DFT results

diamond (carbon), substitutional technetium (Tc_{C}), charge 0, spin 1/2, about D2d symmetry, nucleus: C with 4 C at 1.52 to 1.55 Å, 3.92 Å from the atom with the most spin, mean of 4 alike / hybrid DFT (HSE06) / principal ¹³C hyperfine value (smallest in size) 2.85 MHz / principal ¹³C hyperfine value (middle in size) 2.92 MHz / principal ¹³C hyperfine value (largest in size) 5.04 MHz / core-polarization part of the isotropic ¹³C hyperfine coupling -0.38 MHz
m-HfO2(001) on a-SiO2, O atom (bonded to 1 H at 0.98 Å and 2 Hf at 2.04 to 2.17 Å; bonded to the added H; 0.7 Å into the monoclinic HfO2 from the interface) at interstitial H (charge +1; 0.2 Å into the monoclinic HfO2 from the interface) in a stack / r²SCAN ΔSCF on HSE06 geometries (remark: atoms' shifts narrowly missed their lab check; one small model of the interface) / core-level O 1s binding-energy shift (relative to the same atom without the defect) 2.29 eV
La-doped ferroelectric HfO2 (Pca21, 6.25% cation substitution, 1.56% of O sites vacant for charge compensation) with dopants filling adjacent (001) cation planes one after another, stress-free, Hf30La2O63 cell / DFT (r2SCAN) (remark: not checked against measurements) / mean optical permittivity 4.70
GeSe in non-crystalline form, reaction Ge-Ge + H2O → Ge-OH + H-Ge of one molecule with one Ge-Ge bond, at one 2.56 Å bond picked as typical, with the attacked Ge bonded to 1 Se and 2 Ge, and the leaving Ge to 1 Se and 3 Ge at angles of 98°, 128° and 132° to the bond / PBE0-D3(BJ) on r²SCAN+rVV10 geometries (remark: not checked against measurements; a learned potential made the glass; other bonds change too; includes a lasting rearrangement of the glass) / energy of the molecule beside the bond before it reacts (relative to the free gas and the empty glass) 0.04 eV
reaction Rh(C2H4)2(acac)* → Rh(C2H4)(acac)* + C2H4* on Rh(211) precovered with 7.9 NH per nm², 1.78 nm² cell, acac: acetylacetonate / harmonic transition-state theory on rev-vdW-DF2 (remark: this method missed its lab check on clean surfaces' barriers; a lower path, on which other bonds change too, may exist; may be too fast, as any rise to the separated fragments isn't counted) / log10 of the forward rate constant in s⁻¹ (200 °C) -4.4 / log10 of the forward rate constant in s⁻¹ (300 °C) -1.1 / log10 of the forward rate constant in s⁻¹ (400 °C) 1.2 / log10 of the reaction probability per collision from the gas (300 °C, if the layer doesn't block it) -8.9
single Mo adatom at a B step (with a triangular microfacet) of fcc Co(111) / r²SCAN+rVV10 (remark: the adatom is metastable, as it's lower once it enters or rearranges the surface; functionals disagree on its spin) / energy at the step's foot relative to the terrace -0.710 eV
oxygen-vacancy–hydrogen complex near the interface of a-SiO2-capped β-Ga2O3(-201), 1.0 Å into the β-Ga2O3 from interface 1 / hybrid DFT (HSE06) (remark: one site in one model; the passivant doesn't stay bonded at the defect; an unsure charge correction; its depth differs with its charge; not checked against measurements) / passivation reaction energy (negative if exothermic) exchanging atoms with H2 molecules (Fermi level at mid-gap of β-Ga2O3) -1.22 eV
breakdown of CHC(O)CCHCHC already adsorbed on platinum (111) into CCHCHCCO* and CH* / harmonic transition-state theory on r²SCAN+rVV10//rev-vdW-DF2 (remark: the same calculation in rev-vdW-DF2 missed its lab check on barriers) / log10 of the forward rate constant in s⁻¹ (200 °C) 3.7 / log10 of the forward rate constant in s⁻¹ (300 °C) 5.4 / log10 of the forward rate constant in s⁻¹ (400 °C) 6.6 / log10 of the backward rate constant in s⁻¹ (300 °C, per site at unit coverages) -2.8
baddeleyite-type hafnia, defect pair of lanthanum incorporated on the hafnium sublattice and niobium incorporated on the hafnium sublattice (La_{Hf}–Nb_{Hf}), charge -1, spin 1/2, about C1 symmetry, nucleus: Hf with 7 O at 2.04 to 2.25 Å, 3.51 Å from the atom with the most spin / PBEsol on HSE06 geometries (remark: hardly checked against measurements for such a metal; the isotropic part lacks core polarization) / isotropic ¹⁷⁷Hf hyperfine coupling a 6.17 MHz / axial ¹⁷⁷Hf hyperfine coupling b (A∥ = a + 2b) 0.23 MHz
gas-phase protolysis Pt(CH3)(cod)(OH) + H2O → Pt(cod)(OH)2 + CH4, cod: 1,5-cyclooctadiene / r²SCAN-D4//ωB97X-D3(BJ) (remark: the same calculation in ωB97M-V missed its lab check on activation energies) / activation enthalpy at 298 K (from separated reactants, singlet path) 142.5 kJ/mol
Ge vacancy near the Si(001)/pseudomorphic Ge interface, 8.0 Å into the Ge from interface 1, at a site bonded to 4 Ge / hybrid DFT (HSE06) (remark: one site in one model) / net spin moment (charge state -1) 1 μB / shortest distance across the vacancy, Ge-Ge (charge state -1) 2.79 Å / largest Hirshfeld spin of one atom, on Ge (charge state -1) 0.15 μB
bare θ-TaN(0001), ending in Ta, surface Ta atom (bonded to 3 N, and to Cl of the adsorbate; level with the adsorbate-free surface's top heavy atom; one of 2 alike) beside reacted SiMe3Cl (split into C2H6Si (on Ta), CH3 (on Ta) and Cl (on Ta)), coverage 1.12 per nm² / r²SCAN ΔSCF on r²SCAN+rVV10 geometries (remark: its lab check passed, but had no case like this; the surface is metastable, as it has a lower form; its calibration, in a metal, may not carry over; other products may be lower) / core-level Ta 4f7/2 binding energy (from the Fermi level, calibrated to one measured line) 22.72 eV
the reaction Mo(CH2CHCH2)Cp(CO)2* + H* → MoCp(CO)2* + CH3CHCH2* on Mo(321) / harmonic transition-state theory on rev-vdW-DF2 (remark: this method missed its lab check on barriers; an adsorbate's ring lies on the surface, and has nearly left its metal; the saddle is only one stage's, and another may be higher; the barrier may be far too high, as the path may not begin at the reactant's lowest pose; DFT didn't follow the whole path) / log10 of the forward rate constant in s⁻¹ (200 °C, per site at unit coverages) -1.9 / log10 of the forward rate constant in s⁻¹ (300 °C, per site at unit coverages) 1.0 / log10 of the forward rate constant in s⁻¹ (400 °C, per site at unit coverages) 3.1
adsorbate-free GaN(10-10), ordered monolayer of the sulfonic acid C8H18O3S (R-SO3H → RSO3* + H*, R = octyl, H* on a surface anion), 3.04 molecules per nm², 1 per cell / optB88-vdW on rev-vdW-DF2 geometries (remark: this kind of calculation missed its lab check; such changes were mostly too negative) / change in work function on coating (the step in the vacuum level, with no band bending) -0.42 eV
4H-silicon carbide, defect pair of nitrogen incorporated on the carbon sublattice and an interstitial nitrogen atom (N_{C}–N_{i}), on the quasi-cubic site of C, net spin 1 μB at charge +1 and 0 μB at charge 0, in a metastable form at charge 0 / DFT (r2SCAN) (remark: it has rearranged away from the named sites; such energies were too low in their lab check) / vertical emission energy if radiative (electron capture at charge +1) 0.50 eV / vertical photoionization energy (electron release from charge 0) 2.52 eV / vertical emission energy if radiative (hole capture at charge 0) 0.09 eV / vertical photoionization energy (hole release from charge +1) 2.11 eV
wurtzite AlN [P63mc], Ge on Al's site next to interstitial H, charge -1, spin 1/2, about Cs symmetry, nucleus: H with 1 Ge at 1.66 Å and 2 Al at 1.85 Å, part of the defect, 1.66 Å from the atom with the most spin / hybrid DFT (HSE06) (remark: this charge is never the stable one) / principal ¹H hyperfine value (smallest in size) -0.57 MHz / principal ¹H hyperfine value (middle in size) -0.71 MHz / principal ¹H hyperfine value (largest in size) 7.02 MHz